Formula	Space group	System	Functional	Remark	ΔE_sub [eV]
LaBiAl2O6	Imm2	Si substituting for Bi, 1 in 4	PET-OMat-S (machine-learned potential)	-	-0.60
IrO2	Pa-3	Ge substituting for O, 1 in 32	HSE06 hybrid DFT	-	3.58
HfTi₉Ge₆	P312	substitutional carbon impurity at the germanium site (C_Ge), 1 in 12	r2SCAN meta-GGA	-	1.96
CaYS₂	R3̄m	substitutional lead impurity at the calcium site (Pb_Ca), 1 in 7	DFT (PBEsol)	-	4.03
Ge15Si	Fmm2	Ga substituting for Ge (site 4 of 5), 1 in 30	DFT-LDA	doubtful: it includes the strain energy of another functional's geometry	0.11
full-Heusler MnFe₂Si	-	substitutional tin impurity at the iron site (Sn_Fe), 1 in 16	DFT (PBEsol)	doubtful	3.83
BiIO4	Pca21	H substituting for O (site 2 of 4), 1 in 16	r2SCAN+rVV10	-	3.34
Cu5Al4	I4/mmm	Ni substituting for Cu (next to 4 Al and 8 Cu), 1 in 15	AM05	doubtful: it includes the strain energy of another functional's geometry	-0.75
HfCuSn	P31m	substitutional lithium impurity at the copper site (Li_Cu), 1 in 9	PET-MAD-S 1.6 (machine-learned potential)	-	-0.30
CoAlGe	P4/nmm	Sn substituting for Ge, 1 in 8	DFT (PBEsol)	-	0.61
Hg4S3Se	P3m1	Cl substituting for Se (site 2 of 2), 1 in 6	r2SCAN+D3(BJ)	doubtful	-0.43
RuO₂	C2/m	substitutional chlorine impurity at the oxygen site (Cl_O) (site 1 of 3), 1 in 24	DFT (PBEsol)	-	2.06
Zr2RhPt3Si4	P-4m2	Hf substituting for Zr, 1 in 8	DFT (PBEsol)	-	0.37
Ir₃PtGe₄	Pm	substitutional antimony impurity at the germanium site (Sb_Ge) (next to 4 Ir and 2 Pt), 1 in 16	DFT (PBEsol)	-	0.41
Y₄RuPt₃	P4/mmm	substitutional lanthanum impurity at the yttrium site (La_Y) (14-fold site), 1 in 16	r2SCAN+SOC	doubtful: it includes the strain energy of another functional's geometry	0.52
SrLa₃Zn₂	P4/mmm	substitutional magnesium impurity at the zinc site (Mg_Zn), 1 in 8	r2SCAN meta-GGA	-	0.52
Ga₄TeSe₃	Pmn2₁	substitutional sulfur impurity at the tellurium site (S_Te), 1 in 4	optPBE-vdW	-	-0.84
LaAuGa₂Al₄	P4/mmm	substitutional cadmium impurity at the gallium site (Cd_Ga), 1 in 8	HSE06 hybrid DFT	-	0.60
GdCuGe	P6₃/mmc	substitutional silicon impurity at the germanium site (Si_Ge), 1 in 8	DFT (PBEsol)	-	0.07
Ti₆Ga₂P	P6̄2m	substitutional germanium impurity at the gallium site (Ge_Ga), 1 in 6	r2SCAN+SOC	-	-0.85
PtZn₇	Fm3̄m	substitutional nickel impurity at the platinum site (Ni_Pt), 1 in 4	r2SCAN meta-GGA	-	0.88
Rh₅PtAl₆	C2/m	substitutional zinc impurity at the aluminum site (Zn_Al) (next to 6 Al, 1 Pt and 7 Rh), 1 in 18	DFT (PBEsol)	-	0.86
Nb₃Si₂	P4/mbm	substitutional zirconium impurity at the niobium site (Zr_Nb) (6-fold site), 1 in 18	vdW-DF2	doubtful: it includes the strain energy of another functional's geometry	-0.60
Hf4ZrSe6Te4	P3m1	As substituting for Te (site 2 of 4), 1 in 12	r2SCAN+D3(BJ)	-	1.10